Calculated properties

Task: estimate the r2SCAN + SOC result for C3H12BiCl3N6S3 (space group Cc).
Answer: valence spin splitting 2 meV and conduction spin splitting 43 meV

Q: What does r²SCAN give for Ba3La4O9 (space group R3)?
A: The hole mass (in the ab plane) is 3.4 m_e and the hole mass (along c) is 4.5 m_e.

Task: estimate the r2SCAN+rVV10 result for La$_4$GeAs$_2$Te (space group P2/m).
Answer: elastic constant (C11) 116 GPa, elastic constant (C12) 35.7 GPa, elastic constant (C13) 46.9 GPa, elastic constant (C22) 109 GPa, elastic constant (C23) 49.1 GPa and elastic constant (C33) 99.4 GPa

Q: What does r²SCAN give for Ga$_4$AuCu$_3$Ca$_2$ (space group P-4m2)?
A: The states at the Fermi level is 0.42 per eV per atom.

Q: What does HSE give for LaBa$_2$TlSe$_4$ (space group P2/m)?
A: The calculated least direct gap is 1.80 eV, the calculated band gap with spin-orbit coupling is 1.13 eV and the calculated least direct gap with spin-orbit coupling is 1.78 eV.

Task: estimate the r²SCAN result for La$_2$GeTaN$_5$ (space group Cmc2$_1$).
Answer: electrons per atom (filled shells, La 5d) 1.3, band centre from the valence band top (filled shells, La 5d) -2.43 eV, electrons per atom (filled shells, La 4f) 0.2, band centre from the valence band top (filled shells, La 4f) -1.54 eV, electrons per atom (filled shells, Ge 4s) 0.9 and band centre from the valence band top (filled shells, Ge 4s) -9.40 eV

Task: estimate the r²SCAN result for calcium ferrite-type CaAl$_2$O$_4$.
Answer: electron effective mass 0.91 electron masses

Q: What does r2SCAN+U shifted to the HSE06 gap give for Na3Fe(PO4)2 (space group C2/c)?
A: The onset of direct absorption at 1 per μm is 3.87 eV, the calculated onset above band gap is 0.03 eV, the onset of direct absorption at 10 per μm is 3.99 eV, the direct absorption at 589 nm is 0.00 per μm and the efficiency of an ideal solar cell 0.5 μm thick by direct absorption is 0.1 %.

Q: What does r²SCAN give for MnTi$_6$As$_2$ (space group P-62m)?
A: The absorption of a small sphere in water (400 to 700 nm) is 14 μm²/μm³ and the absorption of a small sphere in water (700 to 1350 nm) is 3.9 μm²/μm³.

Task: estimate the r²SCAN result for Mg2ZnIn8 (space group P4/mmm).
Answer: colour CIELAB (L*) 95, colour CIELAB (a*) 0.00, colour CIELAB (b*) 0.00 and colour CIELAB (C*) 0.00

Task: estimate the r²SCAN result for Ga$_5$Rh$_6$ (space group Immm).
Answer: reflectance (450 nm) 45 %, reflectance (550 nm) 47 %, reflectance (633 nm) 51 % and reflectance (650 nm) 51 %

Task: estimate the r²SCAN result for Zn$_9$Sc$_2$Ca (space group R-3m).
Answer: unscreened plasma energy of free electrons 4.60 eV, least unscreened plasma energy over polarisations 4.30 eV, lowest plasmon 12.08 eV, plasmonic quality −ε1/ε2 at 633 nm 0.72, sunlight absorbed by an opaque piece 35 % and daylight through a 10 nm film 39 %